DFT results

gaseous nacnac, name: the neutral radical of the N,N'-dimethyl-2,4-pentanediiminato ligand by ωB97M-V//ωB97X-D3(BJ) (remark: not checked against measurements) => vertical ionization potential 7.70 eV, first adiabatic ionization energy (cation relaxes to a rearranged structure) 4.39 eV, E(neutral) − E(anion) with both at the neutral equilibrium geometry 1.29 eV, vertical detachment energy of the anion 1.88 eV
gaseous Mo(CO)3, name: tricarbonylmolybdenum by ωB97M-V//ωB97X-D3(BJ) => vertical ionization potential 8.07 eV